compound  space group  method  zz component of the Zr electric-field-gradient tensor in its principal axis system [×10²¹ V/m²]  (Vxx − Vyy)/Vzz at the Zr site  magnitude of e²qQ/h at the Zr site [MHz]  highest ν_NQR(Zr) [MHz]  zz component of the Zn electric-field-gradient tensor in its principal axis system [×10²¹ V/m²]  (Vxx − Vyy)/Vzz at the Zn site
AlNi4ZnZr2  P-3m1  r²SCAN  -5.77  0.00  24.6  7.37  6.99  0.00